crystal  space group  theory  result
monoclinic Sr4As2ClBr  P2/m  HSE06  calculated electronic band gap 2.05 eV
tetragonal Li4OI2  I4/mmm  WC  calculated electronic band gap 4.20 eV
rhombohedral ScHfN2  R-3m  r2SCAN  frequency of the lowest Γ-point optical mode (negative values denote imaginary frequencies) 182.7 1/cm; 300 K lattice-scattering resistivity in the basal plane 10.86 micro-ohm cm; c-axis electron-phonon resistivity at 300 K 10.89 micro-ohm cm; EPC constant λ 0.437; electron mean free path at 300 K 9.836 nm
orthorhombic ZrZn5  Cmmm  LDA  density of states within about 0.2 eV of the Fermi energy 0.382 states/eV per atom